With r²SCAN+rVV10, we obtain for Ti on free-standing graphene with a quadruple vacancy formed by removing one C and its three nearest neighbours (remark: this method missed its lab check) a depth of the deepest binding site below the free-atom energy (positive if bound) of 5.50 eV, a ΔE at the most stable site vs. bulk Ti of -0.63 eV and an energy of the lowest-energy site referenced to the adatom on the pristine sheet of -4.00 eV.
With HSE06+rVV10 on r²SCAN+rVV10 geometries, we obtain for one chromium atom on an unsupported 1T-PtSe2 monolayer with two selenium vacancies, one on each side, at the closest possible distance (remark: the same calculation in r2SCAN+rVV10 missed its lab check; a lower state that displaces an atom of the sheet isn't counted) a depth of the deepest binding site below the free-atom energy (positive if bound) of 3.54 eV and an energy of the lowest-energy site referenced to the adatom on the pristine sheet of -2.02 eV.
With rev-vdW-DF2 on r²SCAN+rVV10 geometries, we obtain for a lone titanium (Ti) atom on free-standing pristine monolayer 1H-MoS2, lattice stretched 6% in both in-plane directions (remark: the same calculation in r2SCAN+rVV10 missed its lab check) a depth of the deepest binding site below the free-atom energy (positive if bound) of 4.60 eV.
Calculations on interstitial O paired with Rh substituting for Cu in Cu (Fm-3m, #225) (3.06 Å pair in a 108-site cell, 3 host atoms common to both first shells, O–Cu coordination number 6) with r2SCAN meta-GGA (remark: not checked against measurements) yield a binding energy of the complex (positive if association is favoured) of -0.054 eV.
Calculations on interstitial N paired with Al substituting for Mo in Mo (Im-3m, #229) (2.37 Å pair in a 108-site cell, 2 host atoms common to both first shells, N–Mo coordination number 5) with PBEsol on rescaled r²SCAN geometries (remark: not checked against measurements; the interaction reaches far, so further shells and periodic images may matter) yield a binding energy of the complex (positive if association is favoured) of -0.100 eV.
Calculations on one Re atom adsorbed on free-standing monolayer h-BN perforated by a six-atom (one-ring) hole with RPBE on r²SCAN+rVV10 geometries (remark: the same calculation in r2SCAN+rVV10 missed its lab check; a second code binds it more weakly) yield a depth of the deepest binding site below the free-atom energy (positive if bound) of 5.83 eV.
With RPBE on r²SCAN+rVV10 geometries, we obtain for a single Mo adatom on free-standing graphene with a divacancy whose reconstruction gives three five-membered and three seven-membered rings (remark: the same calculation in r2SCAN+rVV10 missed its lab check) a depth of the deepest binding site below the free-atom energy (positive if bound) of 1.56 eV and an energy of the lowest-energy site referenced to the adatom on the pristine sheet of -1.74 eV.
With rev-vdW-DF2 on r²SCAN+rVV10 geometries, we obtain for single potassium atom on free-standing graphene with a triple vacancy (remark: the same calculation in r2SCAN+rVV10 missed its lab check) a depth of the deepest binding site below the free-atom energy (positive if bound) of 2.51 eV, a relative energy of the permeation transition state (reference: isolated atom) of 1.83 eV, an energy of the lowest-energy site referenced to the adatom on the pristine sheet of -1.26 eV and an energy difference between the penetration transition state and an adatom on the pristine sheet, positive if the transition state is higher of 3.07 eV.
With r²SCAN+rVV10, we obtain for one Cu atom on free-standing pristine monolayer 1H-MoTe2 (remark: this method missed its lab check) a depth of the deepest binding site below the free-atom energy (positive if bound) of 2.14 eV, a relative energy of the permeation transition state (reference: isolated atom) of -1.17 eV, a ΔE at the most stable site vs. bulk Cu of 2.00 eV and a formation energy of the pass-through transition state, referenced to bulk Cu of 2.97 eV.
With HSE06+rVV10 on r²SCAN+rVV10 geometries, we obtain for single Cu atom on freestanding 1H-phase WSe2 monolayer with both Se atoms removed from each of two neighbouring columns (remark: the same calculation in r2SCAN+rVV10 missed its lab check) a depth of the deepest binding site below the free-atom energy (positive if bound) of 3.18 eV, a relative energy of the permeation transition state (reference: isolated atom) of -1.95 eV, an energy of the lowest-energy site referenced to the adatom on the pristine sheet of -2.27 eV and an energy difference between the penetration transition state and an adatom on the pristine sheet, positive if the transition state is higher of -1.03 eV.
With r²SCAN+rVV10, we obtain for Sb adatom on a free-standing GaSe monolayer containing a single top-layer Se vacancy (remark: this method missed its lab check; may not be converged) a depth of the deepest binding site below the free-atom energy (positive if bound) of 3.44 eV, a relative energy of the permeation transition state (reference: isolated atom) of 0.52 eV, a ΔE at the most stable site vs. bulk Sb of -0.65 eV, a formation energy of the pass-through transition state, referenced to bulk Sb of 3.31 eV, an energy of the lowest-energy site referenced to the adatom on the pristine sheet of -3.24 eV and an energy difference between the penetration transition state and an adatom on the pristine sheet, positive if the transition state is higher of 0.72 eV.
With RPBE on r²SCAN+rVV10 geometries, we obtain for Mn adatom on a free-standing graphene sheet with a C monovacancy edged by 3 N dopants, one on each rim site (remark: the same calculation in r2SCAN+rVV10 missed its lab check) a depth of the deepest binding site below the free-atom energy (positive if bound) of 3.31 eV, a relative energy of the permeation transition state (reference: isolated atom) of -1.26 eV, an energy of the lowest-energy site referenced to the adatom on the pristine sheet of -3.55 eV and an energy difference between the penetration transition state and an adatom on the pristine sheet, positive if the transition state is higher of -1.49 eV.
Calculations on Cu on free-standing graphene with a quadruple vacancy formed by removing one C and its three nearest neighbours with rev-vdW-DF2 on r²SCAN+rVV10 geometries (remark: the same calculation in r2SCAN+rVV10 missed its lab check) yield a depth of the deepest binding site below the free-atom energy (positive if bound) of 1.98 eV and an energy of the lowest-energy site referenced to the adatom on the pristine sheet of -1.60 eV.
With HSE06+rVV10 on r²SCAN+rVV10 geometries, we obtain for one Ca atom on free-standing monolayer h-BN with a six-atom hole (one ring) whose 6 rim atoms each carry one H (remark: the same calculation in r2SCAN+rVV10 missed its lab check) a depth of the deepest binding site below the free-atom energy (positive if bound) of 0.19 eV, a relative energy of the permeation transition state (reference: isolated atom) of 1.66 eV, an energy of the lowest-energy site referenced to the adatom on the pristine sheet of 0.03 eV and an energy difference between the penetration transition state and an adatom on the pristine sheet, positive if the transition state is higher of 1.88 eV.
Calculations on the Cu-In pair (Cu on Ag's site and In on Ag's site) in Ag (Fm-3m) (108-site supercell, 2.87 Å apart, on lattice sites 2.90 Å apart, sharing 4 host neighbours) with r2SCAN meta-GGA (remark: this method missed its lab check on indium's pairs in Cu and Ag) yield a binding energy of the complex (positive if association is favoured) of 0.030 eV.
Calculations on one scandium atom on an unsupported, defect-free hexagonal bilayer of SiO2 with r²SCAN+rVV10 (remark: this method missed its lab check) yield a depth of the deepest binding site below the free-atom energy (positive if bound) of 0.49 eV, a relative energy of the permeation transition state (reference: isolated atom) of 0.65 eV, a ΔE at the most stable site vs. bulk Sc of 3.71 eV and a formation energy of the pass-through transition state, referenced to bulk Sc of 4.85 eV.
With rev-vdW-DF2 on r²SCAN+rVV10 geometries, we obtain for Br/h-BN (one atom on a free-standing monolayer with a single B vacancy) (remark: barely checked against measurements) an energy released on binding the free atom at its most stable site of 2.27 eV, an energy relative to ½ Br2 (at its deepest site) of -1.03 eV and an energy relative to an adatom on the pristine sheet (at its deepest site) of -1.68 eV.
Calculations on one Sn atom on defect-free freestanding single-layer 1T-HfSe2 with HSE06+rVV10 on r²SCAN+rVV10 geometries (remark: the same calculation in r2SCAN+rVV10 missed its lab check; may not be converged) yield a depth of the deepest binding site below the free-atom energy (positive if bound) of 1.96 eV and a relative energy of the permeation transition state (reference: isolated atom) of 1.45 eV.
Calculations on one Hf atom on free-standing monolayer 1T-PtSe2 with one Pt vacancy with rev-vdW-DF2 on r²SCAN+rVV10 geometries (remark: the same calculation in r2SCAN+rVV10 missed its lab check; may not be converged; the atom pulls one of the sheet's from its place; a much deeper state that heals the lattice may be missing) yield a depth of the deepest binding site below the free-atom energy (positive if bound) of 11.90 eV.
With rev-vdW-DF2 on r²SCAN+rVV10 geometries, we obtain for one K atom on free-standing pristine monolayer 1T-PtS2 (remark: the same calculation in r2SCAN+rVV10 missed its lab check) a depth of the deepest binding site below the free-atom energy (positive if bound) of 2.01 eV and a relative energy of the permeation transition state (reference: isolated atom) of 4.06 eV.
With rev-vdW-DF2 on r²SCAN+rVV10 geometries, we obtain for one W atom on substrate-free monolayer 1H-MoSe2 with a Mo-centred vacancy complex that includes all six Se neighbours, three from each face (remark: the same calculation in r2SCAN+rVV10 missed its lab check; the empty opening is metastable) a depth of the deepest binding site below the free-atom energy (positive if bound) of 9.15 eV, a relative energy of the permeation transition state (reference: isolated atom) of -8.20 eV, an energy of the lowest-energy site referenced to the adatom on the pristine sheet of -7.41 eV and an energy difference between the penetration transition state and an adatom on the pristine sheet, positive if the transition state is higher of -6.46 eV.
With rev-vdW-DF2 on r²SCAN+rVV10 geometries, we obtain for atomic hydrogen (one atom) on free-standing perfect graphene (remark: barely checked against measurements) an energy released on binding the free atom at its most stable site of 0.95 eV and an energy relative to ½ H2 (at its deepest site) of 1.47 eV.
Calculations on one Ga atom on substrate-free monolayer 1H-WSe2 with a W-centred vacancy complex that includes all six Se neighbours, three from each face with RPBE on r²SCAN+rVV10 geometries (remark: the same calculation in r2SCAN+rVV10 missed its lab check; the empty opening is metastable) yield a depth of the deepest binding site below the free-atom energy (positive if bound) of 4.85 eV and an energy of the lowest-energy site referenced to the adatom on the pristine sheet of -4.66 eV.
Calculations on single lithium atom on free-standing graphene with a C monovacancy under a 4% biaxial tensile strain with rev-vdW-DF2 on r²SCAN+rVV10 geometries (remark: the same calculation in r2SCAN+rVV10 missed its lab check) yield a depth of the deepest binding site below the free-atom energy (positive if bound) of 3.24 eV, a relative energy of the permeation transition state (reference: isolated atom) of -1.50 eV, an energy of the lowest-energy site referenced to the adatom on the pristine sheet of -1.56 eV and an energy difference between the penetration transition state and an adatom on the pristine sheet, positive if the transition state is higher of 0.17 eV.
With r2SCAN meta-GGA, we obtain for the Ru-F complex (substitutional Ru and off-center substitutional F on two Al sites) in Al (Fm-3m, #225) (supercell of 108 sites, pair distance 3.37 Å, ideal sites 3.99 Å apart, 2 shared host neighbours, F with 3 neighbouring Al) (remark: this method missed its lab check on indium's pairs in Cu and Ag; may include binding to the vacancy beside F; may not be converged with the k-mesh) a binding energy of the complex (positive if association is favoured) of 0.138 eV.
Calculations on one Fe atom on free-standing graphene with a single C vacancy with r²SCAN+rVV10 (remark: this method missed its lab check) yield a depth of the deepest binding site below the free-atom energy (positive if bound) of 6.63 eV, a ΔE at the most stable site vs. bulk Fe of -1.74 eV and an energy of the lowest-energy site referenced to the adatom on the pristine sheet of -5.96 eV.
With RPBE on r²SCAN+rVV10 geometries, we obtain for a lone lithium (Li) atom on free-standing pristine monolayer 1H-MoS2, lattice stretched 2% in both in-plane directions (remark: the same calculation in r2SCAN+rVV10 missed its lab check) a depth of the deepest binding site below the free-atom energy (positive if bound) of 1.72 eV.
Calculations on one Hf atom on free-standing monolayer 1H-WS2 with a vacancy of one W and all its six S neighbours with RPBE on r²SCAN+rVV10 geometries (remark: the same calculation in r2SCAN+rVV10 missed its lab check; the empty opening is metastable) yield a depth of the deepest binding site below the free-atom energy (positive if bound) of 8.66 eV, a relative energy of the permeation transition state (reference: isolated atom) of -8.40 eV, an energy of the lowest-energy site referenced to the adatom on the pristine sheet of -7.33 eV and an energy difference between the penetration transition state and an adatom on the pristine sheet, positive if the transition state is higher of -7.07 eV.
With r²SCAN+rVV10, we obtain for one Pd atom on free-standing monolayer GaS with one S vacancy in the upper face (remark: this method missed its lab check) a depth of the deepest binding site below the free-atom energy (positive if bound) of 5.06 eV, a relative energy of the permeation transition state (reference: isolated atom) of -1.99 eV, a ΔE at the most stable site vs. bulk Pd of -0.62 eV, a formation energy of the pass-through transition state, referenced to bulk Pd of 2.45 eV, an energy of the lowest-energy site referenced to the adatom on the pristine sheet of -2.80 eV and an energy difference between the penetration transition state and an adatom on the pristine sheet, positive if the transition state is higher of 0.28 eV.
Calculations on one Si atom on free-standing graphene with a divacancy with RPBE-D3(0) on r²SCAN+rVV10 geometries (remark: barely checked against measurements) yield an energy released on binding the free atom at its most stable site of 6.91 eV.
With RPBE on rescaled r²SCAN geometries, we obtain for the Al-H pair (Al on Ir's site and interstitial H) in Ir (Fm-3m) (108-site supercell, 2.14 Å apart, sharing 4 host neighbours, H beside 5 Ir) (remark: not checked against measurements) a binding energy of the complex (positive if association is favoured) of 0.019 eV.
With r²SCAN+rVV10, we obtain for single Au atom on freestanding 1H-phase MoSe2 monolayer with both Se atoms removed from each of two neighbouring columns (remark: this method missed its lab check) a depth of the deepest binding site below the free-atom energy (positive if bound) of 3.37 eV, a relative energy of the permeation transition state (reference: isolated atom) of -1.03 eV, a ΔE at the most stable site vs. bulk Au of 0.45 eV, a formation energy of the pass-through transition state, referenced to bulk Au of 2.78 eV, an energy of the lowest-energy site referenced to the adatom on the pristine sheet of -2.33 eV and an energy difference between the penetration transition state and an adatom on the pristine sheet, positive if the transition state is higher of 0.00 eV.